{"formula": "bare Ru(0001) surface", "case": "reaction Hf(NMe2)4 → Hf(NMe2)3* + NMe2* (Hf(NMe2)4 = tetrakis(dimethylamido)hafnium) at a full inhibitor layer of butylphosphonic acid (bound by BuPO3H2 → PC4H10O3* + ½ H2; 5.7 per nm²), 1.57 nm² cell", "xc": "rev-vdW-DF2//r2SCAN+rVV10", "remark": "not checked against measurements; a structure isn't fully relaxed; a surface atom is drawn up, over an unknown barrier; from a constrained structure, not a true saddle; the reference layer relaxed to a lower form", "TS energy relative to separated reactants [eV]": 5.72, "ETS − EIS, with the adsorbed state as initial state (IS) [eV]": 6.28, "increase in TS energy caused by the inhibitor, relative to the uninhibited surface, each at its best site [eV]": 8.28}
{"formula": "amorphous SiO2 with 4.1 OH per nm²", "case": "reaction O-[C4H12NSi]* + MoO2Br2 → O-MoOBr2(O[C4H12NSi])* at a full inhibitor layer of bis(dimethylamino)dimethylsilane (bound by SiMe2(NMe2)2 + H* → SiC4H12N* + C2H7N; 2.1 per nm²), 1.45 nm² cell", "xc": "HSE06-D3(BJ)//r2SCAN+rVV10", "remark": "not checked against measurements; one patch of a glass that a learned potential made; the slab has a lower form", "TS energy relative to separated reactants [eV]": 0.75, "ETS − EIS, with the adsorbed state as initial state (IS) [eV]": 1.56, "energy of the adsorbed products relative to the separated reactants [eV]": -0.27}
{"formula": "a-Al2O3 (7.2 OH/nm²)", "case": "reaction [C4H9O3P]H* + Ru(EtCp)2 → [C4H9O3P]Ru(EtCp)* + EtCpH (Ru(EtCp)2 = bis(ethylcyclopentadienyl)ruthenium) at a full inhibitor layer of butylphosphonic acid (bound by BuPO3H2 + OH* → PC4H10O3* + H2O; 5.4 per nm²), less one molecule per cell,, 1.11 nm² cell", "xc": "HSE06-D3(BJ)//r2SCAN+rVV10", "remark": "not checked against measurements; one patch of a glass that a learned potential made; the reference layer relaxed to a lower form; the slab has a lower form", "TS energy relative to separated reactants [eV]": 1.82, "ETS − EIS, with the adsorbed state as initial state (IS) [eV]": 2.63, "energy of the adsorbed products relative to the separated reactants [eV]": 1.11, "reaction energy including product desorption, relative to the separated reactants [eV]": 1.55}
{"formula": "bare W(110) surface", "case": "reaction Zr(NMe2)4 → C8H23N4Zr* + H* (by C-H scission; Zr(NMe2)4 = tetrakis(dimethylamido)zirconium) at a full inhibitor layer of acetic acid (bound by AcOH → C2H3O2* + ½ H2; 7.4 per nm²), less one molecule per cell,, 1.48 nm² cell", "xc": "rev-vdW-DF2//r2SCAN+rVV10", "remark": "not checked against measurements; an unconfirmed saddle", "TS energy relative to separated reactants [eV]": 1.70, "ETS − EIS, with the adsorbed state as initial state (IS) [eV]": 2.16, "increase in TS energy caused by the inhibitor, relative to the uninhibited surface, each at its best site [eV]": 4.91}
{"formula": "amorphous Si3N4 with surface densities of 4.3 NH2 and 4.3 NH per nm²", "case": "reaction Mo(CO)6 → MoC6O6(NH2)* (in which the surface's Si-N bond parts, with what it took from the surface in brackets) at a full inhibitor layer of methanesulfonic acid (bound by MeSO3H + NH2* → CH3SO3* + NH3; 3.4 per nm²), 1.16 nm² cell", "xc": "rev-vdW-DF2//r2SCAN+rVV10", "remark": "not checked against measurements; an unconfirmed saddle; its edge-sharing tetrahedra may be unusually reactive; one patch of a glass that a learned potential made; the slab has a lower form", "TS energy relative to separated reactants [eV]": 1.92, "ETS − EIS, with the adsorbed state as initial state (IS) [eV]": 2.44, "increase in TS energy caused by the inhibitor, relative to the uninhibited surface, each at its best site [eV]": 0.88}